Simulation summary

Formula, Symmetry, Functional, Remark, Result
rubidium lanthanum actinium telluride (Rb3La2AcTe6), C2/m, r²SCAN+rVV10, -, energy of formation -1.75 eV per atom
LaIrIn4 intermetallic, Pmma, r2SCAN, -, resistivity times mean free path along worst axis 68.7 ×10⁻¹⁶ Ω m²
dysprosium iridium germanide (DyIrGe), Pnma, r2SCAN, -, mean Bader charge (Dy) 1.61 e; mean Bader charge (Ir) -1.40 e; mean Bader charge (Ge) -0.21 e
yttrium scandium selenide (YScSe2), R3m, r2SCAN, -, absorption of a small sphere in water (400 to 700 nm) 34 μm²/μm³; absorption of a small sphere in water (700 to 1350 nm) 6.4 μm²/μm³
LaPt4Ga6, P-6m2, r2SCAN, "metallic, and in good metals electrons carry most of the heat", bulk over shear modulus 3.32; longitudinal sound speed 4.14 km/s; transverse sound speed 1.92 km/s; mean sound speed 2.16 km/s; Debye temperature 249 K; minimum lattice thermal conductivity 0.66 W/(m K)
Sc6AgAl5 intermetallic, Cmmm, r2SCAN, -, theoretical band gap 0.00 eV
Fe2Pt intermetallic, Fd-3m, r2SCAN, -, interband ε2 (3 eV) 22; interband ε2 (5 eV) 7.5
C20H18, C2, r²SCAN+rVV10, -, energy above hull 155 meV/atom; cohesive energy 5.16 eV/atom; density 1.30 g/cm³
C14H10O2, P-1, r²SCAN+rVV10, -, "electrons per atom (filled shells, C 2p) 2.7; band centre from the valence band top (filled shells, C 2p) -4.81 eV; electrons per atom (filled shells, H 1s) 0.7; band centre from the valence band top (filled shells, H 1s) -5.09 eV; electrons per atom (filled shells, O 2p) 4.5; band centre from the valence band top (filled shells, O 2p) -3.87 eV"
P-phase Cu2MoS4, -, r²SCAN+rVV10, -, "electrons per atom (filled shells, Cu 3d) 9.6; band centre from the valence band top (filled shells, Cu 3d) -2.61 eV; electrons per atom (filled shells, Mo 4d) 5.1; electrons per atom (filled shells, S 3p) 4.5; band centre from the valence band top (filled shells, S 3p) -3.26 eV"
Cs2AgAu, Amm2, r2SCAN, -, colour CIELAB (L*) 64; colour CIELAB (a*) -2; colour CIELAB (b*) -1; colour CIELAB (C*) 2
scandium rhodium phosphide (Sc4Rh12P), Im-3m, r2SCAN, -, states at the Fermi level 0.91 per eV per atom